Computed values

Ga₃Al₄As₇ (R3m) (R3m site ordering, fraction of unlike pairs = 14%) was studied in r2SCAN+rVV10 (remark: doubtful: it includes the strain energy of another functional's geometry), where its energy relative to the R3m order with 29% unlike pairs equals -0.849 meV/atom.

Within r²SCAN, Zn₇S₄Se₃ (R3m) (R3m site ordering, fraction of unlike pairs = 14%) is found to have an energy relative to the R3m order with 29% unlike pairs of -0.183 meV/atom.